Compound  Case  Theory  Remark  Quadrupole coupling C_Q of ¹⁷O [MHz]  Field-gradient asymmetry η
amorphous InGaZnO4  O atom (neighbours Ga at 1.86 Å (which has 4 O), Zn at 2.03 Å (5 O), In at 2.20 Å (6 O), In at 2.31 Å (6 O); 3.73 Å from the defect) at an O vacancy holding one H (charge +1; as H on metal; the missing O was bonded to 1 In, 2 Ga and 1 Zn; nearest metals Zn at 2.0 Å, Ga at 2.2 Å, In at 2.3 Å, Zn at 3.3 Å and Ga at 3.4 Å)  HSE06 on r2SCAN geometries  such values missed their lab check; a learned potential made the glass; includes a lasting rearrangement of the glass  -3.74  0.72